Simulation summary

With r²SCAN, we obtain for Ti2NbAl3 (space group P-3m1, no. 164) a formation energy of -0.31 eV/atom.

With PBEsol, we obtain for Mn3CoIr2Si6 (space group C2/m, no. 12) a formation energy of -0.53 eV/atom.

Calculations on ScHfIrPd (space group F-43m) with r²SCAN yield a formation energy of -0.96 eV/atom.

Calculations on K3TiCl6 (space group R-3, no. 148) with r²SCAN yield a formation energy of -2.14 eV/atom.

With optPBE-vdW, we obtain for Ta2CoSi2 (space group C2/m, no. 12) (remark: doubtful: it includes the strain energy of another functional's geometry) a formation energy of -0.51 eV/atom.

With PET-MAD-S 1.6 (machine-learned potential), we obtain for Ag4Al5 (space group P-1) a formation energy of -0.02 eV/atom.

With BLYP, we obtain for Mg2STe (space group I-42d) a formation energy of -1.32 eV/atom.

With SOGGA, we obtain for Zr4Ir3PtGa2Al2 (space group Imm2, no. 44) (remark: doubtful: it includes the strain energy of another functional's geometry) a formation energy of -0.81 eV/atom.

Calculations on Hf2TiTe6 (space group C2/m, no. 12) with rVV10 yield a formation energy of -0.70 eV/atom.

Calculations on ZrNb4VIr2 (space group P-4m2) with AM05 (remark: doubtful: it includes the strain energy of another functional's geometry) yield a formation energy of -0.40 eV/atom.

With HSE06, we obtain for Sr2Bi2NiTe2O12 (space group R-3) a formation energy of -1.64 eV/atom.

Calculations on ZrMnGe (space group I4/mmm, no. 139) with r2SCAN+rVV10 yield a formation energy of -0.70 eV/atom.